DFT results

| crystal | symmetry | theory | volume [Å³ per atom] |
|---|---|---|---|
| Mg3AlGaO6 | R3m | MACE-MPA-0 (machine-learned potential) | 11.3 |
| Hf2TaIr | P4/mmm | DFT (PBEsol) | 18.1 |